DFT results

Compound  Symmetry  Case  Theory  Barrier for electrons from ZnTe by HSE06 [eV]  Barrier for holes from ZnTe by HSE06 [eV]  Limiting barrier from ZnTe by HSE06 [eV]
BeInAlTe₄  I-4  (100)-oriented surface, against: ZnTe  band alignment (HSE06, as a correction to r2SCAN+rVV10)  -1.15  0.58  -1.15
MgZn3Te4  I-42m  (110) surface, against: ZnTe  band alignment (HSE06, as a correction to r2SCAN+rVV10)  -0.07  0.20  -0.07